r2SCAN+rVV10 gives C1 Sc1 Y1 (#156) an occupied Sc 3d band center relative to the Fermi level of -1.70 eV and an occupied C 2p band center relative to the Fermi level of -2.09 eV.
DFT-r2SCAN predicts that Co6 Ge6 Li1 (#191) has an occupied Co 3d band center relative to the Fermi level of -1.95 eV, an occupied Ge 4s band center relative to the Fermi level of -9.12 eV and an occupied Ge 4p band center relative to the Fermi level of -4.06 eV.
DFT-r2SCAN predicts that Fe1 In2 Ni1 Rh4 (#123) has an occupied Fe 3d band center relative to the Fermi level of -4.08 eV, an occupied Ni 3d band center relative to the Fermi level of -2.48 eV and an occupied Rh 4d band center relative to the Fermi level of -2.62 eV.
r2SCAN+rVV10 gives Np1 Rb1 S3 (#221) an occupied Rb 4p band center relative to the Fermi level of -10.36 eV and an occupied Np 5f band center relative to the Fermi level of -1.28 eV.
DFT-r2SCAN gives Cs2 H6 Mn1 Rb1 (#139) an occupied Cs 5p band center relative to the Fermi level of -10.21 eV, an occupied Rb 4p band center relative to the Fermi level of -13.13 eV and an occupied Mn 3d band center relative to the Fermi level of -4.12 eV.
DFT-r2SCAN gives Fe2 Ti3 V1 (#123) an occupied Ti 3d band center relative to the Fermi level of -1.87 eV, an occupied V 3d band center relative to the Fermi level of -1.59 eV and an occupied Fe 3d band center relative to the Fermi level of -1.85 eV.
DFT-r2SCAN gives Mn6AlGe (P4/mmm) an occupied Mn 3d band center relative to the Fermi level of -2.74 eV, an occupied Al 3p band center relative to the Fermi level of -3.41 eV and an occupied Ge 4s band center relative to the Fermi level of -9.84 eV.
DFT-r2SCAN predicts that Ce1 Li1 S4 Zr1 (#74) has an occupied Ce 4f band center relative to the Fermi level of -0.41 eV.